DFT results

- ordered Cd0.5Zn0.5O (Pmn21), at 300 K: r2SCAN ω at 50% κ_ph accumulation (100 nm grains) 68 1/cm, ω at 90% κ_ph accumulation (100 nm grains) 167 1/cm